crystal & symmetry & case & method & result \\
\hline
V$_6$Sr$_{10}$O$_{25}$ & P-6, #174 & element: O & r²SCAN, with a core hole & mean O 1s core-level binding energy from core-hole calculations 529.30 eV; site-to-site spread in O 1s binding energy (max − min) 3.19 eV \\
WMo3C4 & P-6m2 & - & r2SCAN & V/N 10.4 Å³/atom \\